{"formula": "ordered Bi2Se1.5Te1.5", "sg": "Pm, monoclinic", "xc": "PBE+D3(BJ)", "D_calc [g/cm³]": 7.915, "average nearest-neighbor distance [Å]": 2.891, "cell length a [Å]": 11.83, "b lattice parameter [Å]": 4.229, "lattice parameter c [Å]": 12.21, "lattice angle β of the conventional cell [degrees]": 90.78}
{"formula": "rock-salt SrO", "sg": "Fm-3m", "xc": "DFT (LDA)", "D_calc [g/cm³]": 5.295, "average nearest-neighbor distance [Å]": 2.533, "cell length a [Å]": 5.066, "mean bond length between the Sr site and its 6 nearest neighbours [Å]": 2.533, "experiment": "density 4.99 g/cm³ (rock salt, 300 K, X-ray density), a = 5.16 Å (cubic)"}
{"formula": "WN", "sg": "P63/mmc", "xc": "DFT-PBE", "D_calc [g/cm³]": 16.04, "average nearest-neighbor distance [Å]": 2.196, "cell length a [Å]": 2.854, "lattice parameter c [Å]": 5.808, "closest interatomic contact involving tungsten [Å]": 2.196, "experiment": "WN (phase not stated): density 15940 kg/m³"}
{"formula": "SrCaPd4As4", "sg": "C2/m", "xc": "DFT-PBEsol", "D_calc [g/cm³]": 7.460, "average nearest-neighbor distance [Å]": 2.656, "cell length a [Å]": 11.04, "b lattice parameter [Å]": 4.325, "lattice parameter c [Å]": 8.645, "lattice angle β of the conventional cell [degrees]": 113.0}
{"formula": "VMn2Sn", "sg": "Fm-3m, cubic", "xc": "DFT-PBEsol", "remark": "doubtful", "D_calc [g/cm³]": 8.854, "average nearest-neighbor distance [Å]": 2.573, "cell length a [Å]": 5.941, "mean bond length between the Mn site and its 8 nearest neighbours [Å]": 2.573}
{"formula": "Cr2As", "sg": "P4/nmm, tetragonal", "xc": "DFT (LDA)", "D_calc [g/cm³]": 8.057, "average nearest-neighbor distance [Å]": 2.402, "cell length a [Å]": 3.453, "lattice parameter c [Å]": 6.186, "mean distance between the Cr site and its first-shell neighbors [Å]": 2.532, "experiment": "density 7.04 g/cm³ (tetragonal, 298 K), a = 3.6, c = 6.34 Å (Cu2Sb type)"}
{"formula": "AlGaP2", "sg": "P-4m2", "xc": "DFT-PBE", "D_calc [g/cm³]": 3.156, "average nearest-neighbor distance [Å]": 2.383, "cell length a [Å]": 3.897, "lattice parameter c [Å]": 10.99, "mean bond length between the Al site and its 4 nearest neighbours [Å]": 2.382}
{"formula": "CoAl2", "sg": "P-3m1, trigonal", "xc": "DFT-PBEsol", "D_calc [g/cm³]": 4.691, "average nearest-neighbor distance [Å]": 2.428, "cell length a [Å]": 2.759, "lattice parameter c [Å]": 6.063, "mean bond length between the Co site and its 6 nearest neighbours [Å]": 2.428}
{"formula": "RuCo", "sg": "Cmmm", "xc": "DFT-PBEsol", "D_calc [g/cm³]": 10.77, "average nearest-neighbor distance [Å]": 2.507, "cell length a [Å]": 2.691, "b lattice parameter [Å]": 4.334, "lattice parameter c [Å]": 4.231, "closest interatomic contact involving ruthenium [Å]": 2.507}
{"formula": "LiCrRu2", "sg": "Fm-3m, cubic", "xc": "DFT-PBE", "D_calc [g/cm³]": 8.772, "average nearest-neighbor distance [Å]": 2.523, "cell length a [Å]": 5.825, "mean bond length between the Cr site and its 8 nearest neighbours [Å]": 2.523}
{"formula": "PtNi3Si4", "sg": "Pm", "xc": "DFT-PBE", "D_calc [g/cm³]": 7.697, "average nearest-neighbor distance [Å]": 2.321, "cell length a [Å]": 5.254, "b lattice parameter [Å]": 3.451, "lattice parameter c [Å]": 5.753, "lattice angle β of the conventional cell [degrees]": 90.23}
{"formula": "MoPF", "sg": "P-6m2", "xc": "rev-vdW-DF2", "D_calc [g/cm³]": 5.433, "average nearest-neighbor distance [Å]": 2.381, "cell length a [Å]": 2.845, "lattice parameter c [Å]": 12.72, "mean distance between the Mo site and its first-shell neighbors [Å]": 2.536}